Simulation summary

r2SCAN-D4//ωB97X-D3(BJ) run on the gas-phase dissociative ionization e⁻ + GeF4(PMe3) → GeF4⁺ + PMe3 + 2 e⁻ (remark: not checked against measurements) finished: minimum energy thermochemically required for the reaction at 0 K = 15.29 eV
ωB97X-D3(BJ) run on transition state of the gas-phase ligand exchange Cu(acac)2 + AlH(CH3)2 → CuH(acac) + Al(acac)(CH3)2, doublet path, step 1 of 2; acac: acetylacetonate finished: Cu–O distance (bond broken in the reaction) = 1.97 angstrom, Mayer bond order (MBO) of the Cu–O bond cleaved during the reaction = 0.75, Al–H distance (bond broken in the reaction) = 1.67 angstrom, Mayer bond order (MBO) of the Al–H bond cleaved during the reaction = 0.66, copper–hydrogen distance for the bond that the reaction forms = 1.88 angstrom, MBO of the Cu–H bond that forms in the reaction = 0.32
r2SCAN+rVV10 run on H-precovered 4H-SiC(000-1) surface with bilayer steps, bare only where the reaction needs open sites, reaction AlCl3(g) → AlCl2* + Cl* (dissociative adsorption; AlCl2 goes to the Si atom and Cl to the C atom) at an atom of a step's edge and a top atom bonded to it (bare Si and bare C), 2.62 nm² surface cell (remark: not checked against measurements) finished: adsorption energy of the reactant before it reacts (negative values mean binding) = -3.32 eV, energy change on going from the separated reactants to the product = -0.98 eV
RPBE on rescaled PBEsol geometries run on Ag (metallic silver) [Fm-3m], atomic Cl_ads on the (111) face, non-reconstructed (332) vicinal, 13.2 Å terraces separated by close-packed type-B steps with triangular microfacets, Cl at the step in 2-fold coordination with edge Ag, Cl–Cl spacing 8.6 Å along the step (remark: not checked against measurements) finished: energy relative to the most stable terrace site = -0.21 eV
PBEsol on r2SCAN+rVV10 geometries run on a free-standing (011) film of 5 cation layers cut from polar orthorhombic (Pmn21) HfO2, indexed on a 3.4 × 5.1 × 3.8 Å cell, 1×2 cell, with 1 × (O²⁻ added on the positive face and O²⁻ taken off on the negative face) per 87 Å² cell (remark: not checked against measurements; includes the effect of the field from its faces' net charge; it may have no barrier to the lower form; only metastable) finished: slab energy in excess of the bulk crystal divided by the total area of both surfaces = 1.240 J m-2, relative energy with the bulk monoclinic (P21/c) phase set to zero = 451.3 meV per cation
LAK on r2SCAN geometries run on amorphous Ga-Zn-O with Ga:Zn = 1:1, O atom (neighbours Ga at 1.84 Å (which has 4 O), Ga at 1.86 Å (4 O), Ga at 1.94 Å (3 O); 3.18 Å from the defect) at an O vacancy (charge 0; the missing O was bonded to 2 Ga and 1 Zn; nearest metals Zn at 1.6 Å, Ga at 1.6 Å, Ga at 2.7 Å, Zn at 3.7 Å and Ga at 3.7 Å) (remark: such values missed their lab check; a learned potential made the glass) finished: oxygen-17 quadrupolar coupling C_Q = 4.68 MHz, electric-field-gradient (EFG) asymmetry η = 0.37
PBE0-D3(BJ) run on gaseous Pd(MeCp)2 (remark: a ground state's spin is unsure) finished: E(S=0) − E(S=1) = -0.6 kJ/mol
HSE run on an interstitial N2 molecule in amorphous Ga2O3, at a site beside a void where it rests at charge 0 as an N2 molecule, with N bonded to no metal, and N bonded to no metal, Fermi level at the conduction band minimum, against N2 gas (remark: a learned potential made the glass; not checked against measurements; without dispersion; one site in one model) finished: E_form, charge state 0 = 1.52 eV
transition-state theory on PBE0-D3(BJ) run on gas-phase reaction Hf(NMe2)3(OEt) → Hf(NMe2)3(OH) + C2H4 (remark: not checked against measurements) finished: log10 of the first-order rate coefficient at the high-pressure limit, in s⁻¹, at 200 °C = -17.5, log10 of the first-order rate coefficient at the high-pressure limit, in s⁻¹, at 300 °C = -12.1, log10 of the first-order rate coefficient at the high-pressure limit, in s⁻¹, at 400 °C = -8.3
r2SCAN-D4//ωB97X-D3(BJ) run on gas-phase dissociative electron attachment e⁻ + GaH2Ph → GaH2⁻ + Ph (remark: not checked against measurements) finished: minimum energy thermochemically required for the reaction at 0 K = 2.35 eV
r2SCAN-D4//ωB97X-D3(BJ) run on dissociative electron attachment to gas-phase BH2 yielding H⁻ and BH (remark: not checked against measurements) finished: minimum energy thermochemically required for the reaction at 0 K = 3.25 eV
scalar-relativistic r2SCAN run on Ni + Bi system (two neutral atoms in free space), lowest state found, repulsive part of V(R), classical collision of moving Ni with stationary Bi, lab-frame projectile energy (remark: not checked against measurements) finished: cross-section for nuclear stopping at an energy of 128 eV = 206 eV Å², cross-section for nuclear stopping at an energy of 384 eV = 402 eV Å², cross-section for nuclear stopping at an energy of 1281 eV = 753 eV Å², cross-section for nuclear stopping at an energy of 3843 eV = 1250 eV Å²
CCSD(T)//ωB97X-D3(BJ) run on gas-phase dissociative electron attachment e⁻ + GeH2(OMe)2 → GeH2(OMe)⁻ + OCH3 (remark: not checked against measurements) finished: minimum energy thermochemically required for the reaction at 0 K = 2.18 eV
r2SCAN with half a core hole run on low-density a-InGaZnO4 model with ρ = 4.75 g·cm⁻³, O atom (neighbours Ga at 1.84 Å (which has 4 O), Ga at 1.90 Å (4 O), In at 2.11 Å (4 O); 2.3 Å from the defect) at an O vacancy (charge +2; the missing O was bonded to 1 In and 2 Ga; nearest metals In at 2.5 Å, Ga at 2.6 Å, Ga at 2.8 Å, Zn at 3.3 Å and Zn at 3.3 Å), 1 eV smearing, energy calibration from the experimental ZnO peak position (remark: not checked against measurements; a learned potential made the glass) finished: O K-edge XANES peak height (absolute cross section, peak 1 of 2) = 1.11 Mb, O K-edge absorption cross section at the 2nd of 2 peaks = 1.14 Mb
rev-vdW-DF2 run on SiHF(ads) → SiH(ads) + F(ads) on the Ir(111) surface (remark: not checked against measurements) finished: reaction energy E_rxn, non-interacting separate adsorbates = 1.10 eV
r²SCAN run on amorphous In-Ga-Zn oxide (In:Ga:Zn = 2:3:1), Ga atom (bonded to 4 O; 3.42 Å from the defect) at an O vacancy holding one H (charge -1; as H on metal; the missing O was bonded to 2 In, 1 Ga and 1 Zn; nearest metals In at 1.5 Å, In at 1.8 Å, In at 2.6 Å, In at 2.8 Å and Ga at 3.4 Å) (remark: such values missed their lab check; a learned potential made the glass; metals trap two of the electrons, and in HSE06 such forms are almost never as stable as charge +1; the sign means little, as η is near 1) finished: ⁷¹Ga quadrupolar coupling constant C_Q = -14.8 MHz, electric-field-gradient (EFG) asymmetry η = 0.93
DD-r2SCAN run on α-quartz SiO2 [P3221], Sc on Si's site, net spin 2 μB at charge +1 and 1 μB at charge 0, in a metastable form at charge +1 (remark: the same atoms are lower as another defect; such values missed their lab check) finished: energy released on relaxing charge state +1 from the equilibrium geometry of charge state 0 to its own = 1.50 eV, Huang–Rhys factor on the q = +1 potential energy surface, starting from the q = 0 structure = 27, effective vibrational energy ħΩ of the charge +1 state along the +1/0 configuration coordinate = 48 meV, energy released on relaxing charge state 0 from the equilibrium geometry of charge state +1 to its own = 1.67 eV, Huang–Rhys factor on the q = 0 potential energy surface, starting from the q = +1 structure = 25, effective vibrational energy ħΩ of the charge 0 state along the +1/0 configuration coordinate = 59 meV
HSE run on oxygen vacancy near the a-HfO2/a-In3GaZn2O8 interface, 5.5 Å deep in the a-HfO2 layer measured from interface 2, bonded to 3 Hf (remark: one site in one model; one charge is only metastable; not converged with the cell's size; a lower structure may be missing; this method missed its lab check) finished: (+2/0) charge transition level above the VBM of amorphous In3GaZn2O8 = 4.14 eV, thermodynamic transition level (+2/0), energy below the conduction band minimum of amorphous In3GaZn2O8 = -1.88 eV, (+2/0) charge transition level above the VBM of amorphous HfO2 = 4.05 eV, thermodynamic transition level (+2/0), energy below the conduction band minimum of amorphous HfO2 = 1.50 eV
B3LYP-D4/C-PCM run on second transition state in the aqueous cleavage of the Si-O bond of Si(OSiH3)2(OH)-OSiH3 (a cluster model of SiO2) by OH⁻ with N(CH3)4⁺, 3 further explicit waters, etchant at 1 mol/L, its parts already together, associative path; at this point: Si-O breaks finished: Si–O(leaving group) distance = 2.329 angstrom, magnitude of the imaginary vibrational frequency = 162 cm^-1
HSE06 on r2SCAN geometries run on amorphous Ga-Zn-O with Ga:Zn = 1:5, Zn atom (neighbours O at 1.93, 1.94, 1.94 and 2.13 Å; nearest metal Zn at 2.87 Å; 7.24 Å from the defect) at an O vacancy holding one H (charge 0; as H on metal; the missing O was bonded to 1 Ga and 2 Zn; nearest metals Zn at 1.8 Å, Zn at 2.1 Å, Zn at 2.7 Å, Zn at 2.8 Å and Ga at 2.8 Å) (remark: a learned potential made the glass; the structure isn't a minimum in HSE06; this form is never the stable one in HSE06) finished: s-like net spin within the atom's PAW radius = 0.001 electrons, np↑ − np↓ within the atomic PAW sphere = 0.002 electrons, net spin of d character in the atom's projector augmented-wave sphere = 0.002 electrons
harmonic transition-state theory on r2SCAN+rVV10//rev-vdW-DF2 run on reaction NbCp2* + H* → Nb(Cp)* + CpH* on Si-terminated NbSi2(10-12) (remark: the same calculation in rev-vdW-DF2 missed its lab check on barriers; a lower path, on which other bonds change too, may exist; the barrier may be far too high, as the path may not begin at the reactant's lowest pose; only an estimate, as no saddle converged) finished: base-10 logarithm of the per-site forward rate constant in s⁻¹ at 200 °C and unit coverages = -5.9, base-10 logarithm of the per-site forward rate constant in s⁻¹ at 300 °C and unit coverages = -2.5, base-10 logarithm of the per-site forward rate constant in s⁻¹ at 400 °C and unit coverages = -0.1, base-10 logarithm of the per-site reverse rate constant in s⁻¹ at 300 °C and unit coverages = -11.2
PBE0-D3(BJ)/SMD//B3LYP-D4 run on aqueous reaction Si(NH2)3-NHSiH3 + HF + H3PO4 (Si–N cleavage, silicon nitride cluster model), microsolvated by 3 additional H2O, c(preassociated etchant) = 1 mol/L, associative path (remark: this method missed its lab check; the change with temperature is unreliable; probably overstates the barrier, as another protonated group would leave first; ωB97M-V's Si-N barriers are far below those from measured etch rates) finished: base-10 logarithm of the per-bond Eyring rate in s⁻¹ at 80 °C and a pre-associated etchant concentration of 1 mol L⁻¹ = -1.0, base-10 logarithm of the per-bond Eyring rate in s⁻¹ at 160 °C and a pre-associated etchant concentration of 1 mol L⁻¹ = 1.7
PBEsol (partly with r2SCAN force constants) + T-matrix and Boltzmann transport run on diamond (carbon), Cr interstitial defect (Cr_i), 1 × 10²⁰ neutral defects per cubic centimeter (remark: the same calculation in r2SCAN missed its lab check; from a small supercell, whose images affect the defect strongly; rough, as a distortion around the defect is nearly unstable) finished: κL at 200 K = 305 W m-1 K-1, κL at 400 K = 256 W m-1 K-1, κL at 600 K = 258 W m-1 K-1
r²SCAN run on Ru (elemental ruthenium) [P63/mmc], glide on (11-22) with slip vector 1/3[-1-123] (remark: not checked against measurements) finished: γ_usf with in-plane atomic positions held fixed and relaxation along the plane normal = 2467 mJ/m², fraction of the full slip at which the generalized stacking fault energy peaks, relaxed only along the normal = 0.69, ideal shear strength (atoms relaxed only normal to the slip plane) = 26.93 GPa